DFT results

Formula  Space group  Case  Theory  Remark  Result
Pt8SeS7  No. 1  -  hybrid DFT (HSE06)  -  mean nearest-neighbour (NN) distance of selenium for a coordination number of 4 2.414 Å
Ir3RhIn4  I4/mmm  (100) surface, 4.6 Å film  DFT (PBEsol)  doubtful  near-Fermi-level density of states (DOS, window half-width ≈ 0.2 eV) 0.966 states/eV per atom
Mg5Y  No. 123  -  PET-MAD-S 1.6 (machine-learned potential)  -  heat of formation -0.05 eV per atom
CaZn  No. 221  (110) facet, 20.4 Å thick layer  r2SCAN+rVV10  -  near-Fermi-level density of states (DOS, window half-width ≈ 0.2 eV) 0.665 states/eV per atom
La3IrSn3Ge2  P-62m  (10-10) surface, 13.2 Å film  DFT (PBEsol)  doubtful: the cells may differ in a second way, such as a distortion that only some of them made, so their differences needn't come from the stated change  surface energy γ 0.69 J/m2
MnIr3  Pm-3m  (111) surface, 4.4 Å film  hybrid DFT (HSE06)  -  near-Fermi-level density of states (DOS, window half-width ≈ 0.2 eV) 0.309 states/eV per atom; spin polarization around the Fermi energy 19.56 %; largest on-site spin moment 4.377 μB
HfSc5Ru8In2  No. 10  -  DFT (r2SCAN)  -  mean nearest-neighbour (NN) distance of hafnium for a coordination number of 8 2.749 Å; mean nearest-neighbour (NN) distance of scandium for a coordination number of 8 2.771 Å
TaNb6C3N4  Cm  neutral Ta-on-Nb antisite (site 6 of 6), 42-atom cell, from the pure elements  hybrid DFT (HSE06)  doubtful: it includes the strain energy of another functional's geometry  formation enthalpy -0.06 eV
W2Ru2Cu3Ni  No. 69  -  hybrid DFT (HSE06)  -  bulk modulus B_0 244 GPa
MgCd2Te3  No. 8  neutral Cd vacancy (V(Cd)) (site 1 of 4), 36-atom supercell  PBEsol+D3(BJ)  doubtful: the moment doesn't fit the electron count, so bands are partly filled on this k-mesh  calculated max. energy gap near E_F 1.216 eV; calculated energy of the lowest unoccupied state relative to the highest occupied state 0.000 eV
La2Ag2SiSn  P3m1  neutral Ag-on-Si antisite, 24-atom cell  hybrid DFT (HSE06)  doubtful: the cells may differ in a second way, such as a distortion that only some of them made, so their differences needn't come from the stated change  near-Fermi-level density of states (DOS, window half-width ≈ 0.4 eV) 0.339 states/eV per atom
Mg2Pb2SnS5  No. 160  -  DFT (PBEsol)  without LO-TO splitting  highest phonon wavenumber at q = 0 (without LO–TO splitting) 315 cm^-1
Y3MnAl3Ge2  No. 189  -  DFT (PBEsol)  not the ground state  near-Fermi-level density of states (DOS, window half-width ≈ 0.4 eV) 0.512 states/eV per atom; spin polarization around the Fermi energy -47.13 %; largest on-site spin moment 1.974 μB
MgPSe3  -  Te on the Se site (Te(Se)) in a sheet, substitution level 1/24  SCAN+rVV10  -  ionization potential 6.17 eV
Ti3AlC  No. 63  -  DFT (r2SCAN)  -  length of lattice vector a 3.110 Å; length of lattice vector b 10.82 Å; c 8.526 Å
Y2AuZn3Ga4  P-4m2  -  HISS  -  near-Fermi-level density of states (DOS, window half-width ≈ 0.4 eV) 0.260 states/eV per atom
HfPt2O6  P-31m  (11-20) surface, 10.4 Å film  vdW-DF3-opt2  -  ionization potential 6.48 eV
RbCdGeAs2  P-1  (001) surface, 12.2 Å film  DFT (r2SCAN)  -  calculated direct gap E_g,dir 1.459 eV
Hg2Zn3CdS2Se4  No. 1  -  DFT (r2SCAN)  -  electron effective mass m* 0.09 m₀
Ba2SnTeS6  No. 31  -  DFT (PBEsol)  -  mean nearest-neighbour (NN) distance of tin for a coordination number of 3 2.518 Å
Li2CrCl4  C2/c  -  DFT (r2SCAN)  not the ground state  length of lattice vector a 10.14 Å; length of lattice vector b 10.14 Å; c 7.422 Å
SrHgO2  No. 166  (11-20) facet, 11.5 Å thick layer  vdW-DF-C09  -  ionization potential 3.67 eV
SnGe5Te6  Pm  Al substituting for Ge (site 3 of 3), 1 in 10  DFT (PBEsol)  -  substitutional energy -0.05 eV
GeC  P42/mnm  -  HSE12  -  calculated VBM–CBM gap 3.31 eV